Computed values

compound	symmetry	case	method	remark	result	expt.
FeSeS	P2<sub>1</sub>/c, No. 14	neutral sulfur self-interstitial, 24-atom cell, μ<sub>i</sub> = μ<sub>i</sub>(pure element)	PBEsol	-	defect formation energy 4.72 eV	-
Ru<sub>3</sub>Ir<sub>2</sub>NiAl<sub>2</sub>	-	slab cut parallel to the (110) plane, approximately 8 Å thick, indexed in the ordered unit cell, with Ga on the outermost Al sites	HSE03	-	electronic density of states near the Fermi level (within about 0.2 eV) 0.824 states/eV per atom	-
InGa2P2Sb	Cm	neutral Ga vacancy (next to 2 P and 2 Sb), 36-atom cell	B3LYP	-	theoretical widest DOS gap near the Fermi level E<sub>F</sub> 0.343 eV; total spin moment per cell 1 Bohr magnetons; largest local spin magnetic moment μ<sub>spin</sub> 0.218 Bohr magnetons	-
Cu<sub>14</sub>ZnGe	Amm2, No. 38	neutral vacancy on the copper sublattice (site 3 of 7), supercell of 48 atoms	r2SCAN	-	electronic density of states near the Fermi level (within about 0.4 eV) 0.293 states/eV per atom	-
TaNbSi3C5	P3m1	neutral Li interstitial, 40-atom cell	HSE03	-	electronic density of states near the Fermi level (within about 0.4 eV) 0.254 states/eV per atom	-
SrPt2CuSi2	P-3m1	Pb substituting for Si, 1 in 8	MACE-MPA-0 (machine-learned potential)	-	ΔE<sub>sub</sub> 1.26 eV	-
In<sub>4</sub>Sn<sub>5</sub>	I4/mmm, No. 139	gallium-on-tin substitution (next to 8 In and 4 Sn), substituted fraction x = 1/15	r2SCAN	-	a 10.08 Å; c-axis lattice parameter 4.720 Å; average distance from the dopant site to its 12 nearest neighbors 3.301 Å; per-atom volume change ΔV/V<sub>0</sub> -1.193 %	-
InGa6P7	P1	neutral P vacancy (site 3 of 4), 28-atom cell	TASK	doubtful: the moment doesn't fit the electron count, so bands are partly filled on this k-mesh	total spin moment per cell 0.815 Bohr magnetons; largest local spin magnetic moment μ<sub>spin</sub> 0.228 Bohr magnetons	-
Rb<sub>2</sub>CrH<sub>5</sub>	P4/mmm, No. 123	neutral vacancy on the hydrogen sublattice (2-fold site), 32-atom cell, μ<sub>i</sub> = μ<sub>i</sub>(pure element)	r2SCAN	not the ground state	defect formation energy 0.89 eV	-
BaRh6Ge4	P-6m2	neutral Ge interstitial, 33-atom cell, from the pure elements	PET-MAD-S 1.6 (machine-learned potential)	-	defect formation energy 3.02 eV	-
BaZnSe<sub>2</sub>	P4<sub>2</sub>/m, No. 84	-	PBEsol	-	lowest Γ-point phonon frequency excluding acoustic modes (imaginary reported as negative) 45.99 cm-1	-
ferroelectric LiNbO<sub>3</sub>	R3c, No. 161	chromium-on-niobium substitution, substituted fraction x = 1/8	r2SCAN	-	theoretical widest DOS gap near the Fermi level E<sub>F</sub> 1.290 eV; theoretical ε(lowest unoccupied) − ε(highest occupied) 0.388 eV	LiNbO3 (R3c): optical gap = 3.72 eV (single crystal, undoped)
WCo<sub>4</sub>Al	P-3m1, No. 164	-	PBEsol	-	enthalpy of formation -0.12 eV atom⁻¹	-
Sb<sub>6</sub>S<sub>4</sub>Se<sub>2</sub>Te<sub>3</sub>	Cm, No. 8	two-dimensional crystal, thickness of 2 layers	HLE17	-	theoretical lowest direct bandgap 0.723 eV	-
TaTe2Se2	Pma2	-	r2SCAN	-	mean interatomic distance between selenium and its 5 nearest neighbouring atoms 2.880 Å	-
HfCu<sub>4</sub>Al	F-43m, No. 216	nickel-on-copper substitution, substituted fraction x = 1/16	PBEsol	-	electronic density of states near the Fermi level (within about 0.4 eV) 0.396 states/eV per atom	-